Calculated properties

We ran DFT-r2SCAN on interstitial rhodium in 4H-SiC (lowest-energy structure taken separately for each charge) (remark: not checked against measurements) and found that its relaxation volume (charge 0) is 18.5 Å³, its slope of the formation energy with tensile biaxial strain in the (001) plane (charge 0) is -515 meV/%, its slope of the formation energy with tensile strain under uniaxial stress along [100] (charge 0, minimum over orientations) is -227 meV/% and its slope of the formation energy with tensile strain under uniaxial stress along [100] (charge 0, maximum over orientations) is -164 meV/%. We ran DFT-HSE06 on a pair made of carbon replacing nitrogen and a nitrogen-site vacancy in beta-Si3N4 [No. 176] (lowest-energy structure taken separately for each charge) (remark: not checked against measurements) and found that its relaxation volume (charge -1, Fermi level at the valence band top) is 0.6 Å³ and its relaxation volume (charge -1, Fermi level at the conduction band bottom) is -1.6 Å³.